Calculated properties

Formula  System  Theory  Remark  Quadrupole coupling C_Q of ¹⁷O [MHz]
amorphous InGaZnO_x (In/Ga/Zn molar ratio 3/1/2)  O atom (bonded to 2 In and 1 Ga; 3.92 Å from the defect) at interstitial H (charge -1; as a hydroxyl; nearest metals In at 2.6 Å, In at 2.7 Å, In at 3.0 Å, In at 3.0 Å and In at 3.1 Å)  LAK on r2SCAN geometries  such values missed their lab check; a learned potential made the glass; the structure isn't a minimum in HSE06; it may ionize in a larger cell; metals trap two of the electrons, and in HSE06 such forms are almost never as stable as charge +1; includes a lasting rearrangement of the glass  5.31
low-density amorphous structure of InGaZnO4 at 5.24 grams per cubic centimetre  O atom (bonded to 1 In, 1 Ga and 2 Zn; to 2 In and 2 Zn without the defect; 2.44 Å from the defect) at an O vacancy holding two H (charge +2; as one H on metal and a hydroxyl; the missing O was bonded to 2 Ga and 1 Zn; nearest metals Ga at 1.9 Å, Ga at 1.9 Å, Zn at 2.6 Å, In at 3.6 Å and Ga at 3.8 Å)  LAK on r2SCAN geometries  such values missed their lab check; a learned potential made the glass  2.48
amorphous InGaZnO_x (In/Ga/Zn molar ratio 2/1/2)  O atom (bonded to 2 Ga and 1 Zn; 3.81 Å from the defect) at interstitial H (charge -1; as H on metal; nearest metals Zn at 1.7 Å, Zn at 1.7 Å, In at 2.7 Å, In at 3.2 Å and Zn at 3.4 Å)  LAK on r2SCAN geometries  such values missed their lab check; a learned potential made the glass; usually not the lowest form at this charge  -4.58